First-principles data

We ran PET-MAD-S 1.6 (machine-learned potential) on the Y-Zn-In compound YZnIn in P6̄m2 and found that its minimum optical phonon frequency ω_min at the Γ point (imaginary modes negative) is 60.02 cm-1.